Simulation summary

| crystal | space group | functional | calculated minimum direct energy gap [eV] |
|---|---|---|---|
| MoSi2O5(AsO4) | Ccce | r2SCAN+U | 2.60 |
| hexagonal RbAgS | #194 | DFT-HSE06 | 1.43 |